DFT results

According to optB86b-vdW, Hf6PtPd (No. 200) has a theoretical band-gap energy of 0.00 eV.
According to HSE06, AgAlGaS3Br (No. 8) (1:1 superlattice) has a theoretical band-gap energy of 2.75 eV.
According to PBEsol, GaAlO2 (No. 166) has a theoretical band-gap energy of 0.00 eV.
At the PBEsol level, NbVMoAl (No. 40) shows a theoretical band-gap energy of 0.00 eV.
At the vdW-DF3-opt1 level, Ga2AlBP3Sb (P3m1) (1 + 1 superlattice) shows a theoretical band-gap energy of 0.00 eV.
According to SCAN0, Ca2CdZnS4 (No. 25) has a theoretical band-gap energy of 4.01 eV.
At the revTPSS level, TiAuGeSi (No. 129) shows a theoretical band-gap energy of 0.00 eV.
According to HSE06, BaPbTi2O6 (P4mm) (1 + 1 superlattice) has a theoretical band-gap energy of 3.26 eV.
According to HISS, LaWN2 (No. 123) has a theoretical band-gap energy of 0.00 eV.
Experimentally, Al (phase not stated) has a band gap of 0 eV (a metal, no gap). According to HSE06, Al (aluminium) (No. 63) has a theoretical band-gap energy of 0.00 eV.
According to SCAN, Ga2VPO8 (No. 81) (2:2 superlattice) has a theoretical band-gap energy of 3.95 eV.
According to mBEEF, Ba2Ca2Mg3Cd (No. 35) (2:2 superlattice) has a theoretical band-gap energy of 0.00 eV.
According to r2SCAN, Ba2GaNbO6 (Fm-3m) has a theoretical band-gap energy of 3.74 eV.
Experimentally, TaN (ε, hexagonal B35) has a band gap of 0 eV (a metal, no gap). At the HISS level, TaN (P63/mmc) shows a theoretical band-gap energy of 0.00 eV.
According to B3LYP, Ag2ZnGeTe4 (I-4) has a theoretical band-gap energy of 1.09 eV.
According to mBJ, Cs2BaSrSb2 (No. 49) (1:1 superlattice) has a theoretical band-gap energy of 1.89 eV.